{"formula": "Al3P2As", "sg": "Imm2", "case": "-1% strain applied along the [001] axis", "xc": "PET-OMAD-S (machine-learned potential)", "energy relative to the unstrained cell [meV/atom]": 0.474, "uniaxial stress, positive in tension [GPa]": -0.703}
{"formula": "ZrSi2O6", "sg": "C222", "case": "-2% strain applied along the [100] axis", "xc": "rigid-ion Morse (force field)", "energy relative to the unstrained cell [meV/atom]": 2.069, "uniaxial stress, positive in tension [GPa]": -1.842}
{"formula": "Al2ZnNi", "sg": "P21/m", "case": "(010) plane strained biaxially by +2%, remaining dimensions unchanged", "xc": "PET-OMat-S (machine-learned potential)", "energy relative to the unstrained cell [meV/atom]": 8.883, "mean in-plane stress, positive in tension [GPa]": 4.769}
{"formula": "La2ScAlO6", "sg": "I4/m", "case": "+1.5% biaxial strain in the (100) plane, other dimensions held", "xc": "PET-MAD-S 1.6 (machine-learned potential)", "energy relative to the unstrained cell [meV/atom]": 6.976, "mean in-plane stress, positive in tension [GPa]": 6.015}
{"formula": "RuCoPtSi6", "sg": "Imm2", "case": "+1.5% biaxial strain in the (100) plane", "xc": "PET-MAD-S 1.6 (machine-learned potential)", "remark": "doubtful: it relaxed to a cell whose proportions differ from the given one's by over 8%", "energy relative to the unstrained cell [meV/atom]": 2.936, "mean in-plane stress, positive in tension [GPa]": 2.216}
{"formula": "Ge3Si3N8", "sg": "C2", "case": "+1.5% biaxial strain in the (001) plane", "xc": "GGA-PBEsol", "energy relative to the unstrained cell [meV/atom]": 6.689, "mean in-plane stress, positive in tension [GPa]": 6.899}
{"formula": "Cd4YPO4", "sg": "P4/mmm", "case": "(001) plane strained biaxially by +2.4%, remaining dimensions unchanged", "xc": "r²SCAN", "energy relative to the unstrained cell [meV/atom]": 14.64, "mean in-plane stress, positive in tension [GPa]": 5.558}
{"formula": "Al2FeO4 spinel", "case": "(001) biaxial strain, ε = +2.25%", "xc": "GGA-PBEsol", "remark": "doubtful", "energy relative to the unstrained cell [meV/atom]": 6.496}
{"formula": "MnCoLi6N4", "sg": "I222", "case": "(001) biaxial strain, ε = -0.75%", "xc": "PET-OMat-S (machine-learned potential)", "energy relative to the unstrained cell [meV/atom]": 0.858, "mean in-plane stress, positive in tension [GPa]": -2.020}
{"formula": "NbTaHf2C4", "sg": "C2/m", "case": "shear strain of +2.25% between the [010] and [100] directions", "xc": "MACE-MPA-0 (machine-learned potential)", "energy relative to the unstrained cell [meV/atom]": 4.153, "shear stress [GPa]": 5.001}
{"formula": "B2 RbI", "case": "(001) plane strained biaxially by +2%, remaining dimensions unchanged", "xc": "RPBE", "energy relative to the unstrained cell [meV/atom]": 2.715, "mean in-plane stress, positive in tension [GPa]": 0.415}
{"formula": "rutile TiO2", "case": "uniaxial strain ∥ [100]: +2%, transverse dimensions constant", "xc": "GFN1-xTB (tight binding)", "energy relative to the unstrained cell [meV/atom]": 2.238, "uniaxial stress, positive in tension [GPa]": 3.820}
{"formula": "MoW2Si6", "sg": "C222", "case": "+0.5% strain applied along the [001] axis", "xc": "GGA-PBE", "energy relative to the unstrained cell [meV/atom]": 0.337, "uniaxial stress, positive in tension [GPa]": 1.656}
{"formula": "SnGeSi12", "sg": "R3m", "case": "(0001) biaxial strain, ε = +0.75%", "xc": "GGA-PBEsol", "energy relative to the unstrained cell [meV/atom]": 1.397, "mean in-plane stress, positive in tension [GPa]": 1.416}
{"formula": "HfZr2Ni3Al3", "sg": "Amm2", "case": "+3% biaxial strain in the (001) plane", "xc": "MACE-MPA-0 (machine-learned potential)", "energy relative to the unstrained cell [meV/atom]": 17.07, "mean in-plane stress, positive in tension [GPa]": 5.405}
{"formula": "B2S2Te", "sg": "I41md", "case": "-2.4% uniaxial strain along [110]", "xc": "PET-MAD-S 1.6 (machine-learned potential)", "energy relative to the unstrained cell [meV/atom]": 4.159, "uniaxial stress, positive in tension [GPa]": -3.405}
{"formula": "rutile HfO2", "case": "(001) biaxial strain, ε = -0.8%", "xc": "CHGNet 0.3.0 (machine-learned potential)", "energy relative to the unstrained cell [meV/atom]": 1.612, "mean in-plane stress, positive in tension [GPa]": -2.531}
{"formula": "GeSi2", "sg": "C2/m", "case": "+3.6% strain applied along the [100] axis", "xc": "Tersoff (force field)", "energy relative to the unstrained cell [meV/atom]": 13.09, "uniaxial stress, positive in tension [GPa]": 5.575}
{"formula": "AlTi4N3 MAX phase", "case": "(0001) biaxial strain, ε = +1%", "xc": "PET-MAD-S 1.6 (machine-learned potential)", "energy relative to the unstrained cell [meV/atom]": 2.675, "mean in-plane stress, positive in tension [GPa]": 3.746}
{"formula": "AlGa5N6", "sg": "P3m1", "case": "(0001) biaxial strain, ε = -1%", "xc": "GFN1-xTB (tight binding)", "energy relative to the unstrained cell [meV/atom]": 1.744, "mean in-plane stress, positive in tension [GPa]": -2.217}
{"formula": "Sn3SiGe4", "sg": "P3m1", "case": "uniaxial strain ∥ [0001]: +3%, transverse dimensions constant", "xc": "PET-MAD-S 1.6 (machine-learned potential)", "energy relative to the unstrained cell [meV/atom]": 8.094, "uniaxial stress, positive in tension [GPa]": 3.102}
{"formula": "MoZrC2", "sg": "P4/mmm", "case": "+2.25% strain applied along the [001] axis", "xc": "PET-OMAD-S (machine-learned potential)", "energy relative to the unstrained cell [meV/atom]": 8.869, "uniaxial stress, positive in tension [GPa]": 10.61}
{"formula": "BaHgO2", "sg": "R-3m", "case": "+0.8% uniaxial strain along [1-100]", "xc": "GGA-PBE", "energy relative to the unstrained cell [meV/atom]": 0.153, "uniaxial stress, positive in tension [GPa]": 0.334}
{"formula": "In8Te3Se3S2", "sg": "P3m1", "case": "+3.6% shear strain between [11-20] and [0001]", "xc": "PET-MAD-S 1.6+D3(BJ) (machine-learned potential)", "energy relative to the unstrained cell [meV/atom]": 1.062, "shear stress [GPa]": 0.308}